DFT results

- β-ZrF₄(100) with one added ZrF₄ unit, reaction Zr* + 4 F* + CH3OH(g) → ZrF3(OCH3)(g) + HF(g) at the added Zr atom (originally bonded to 6 F), surface area of 1.54 nm² per cell: r²SCAN+rVV10 (remark: this method missed its lab check on which materials etch) total reaction energy per atom removed 2.41 eV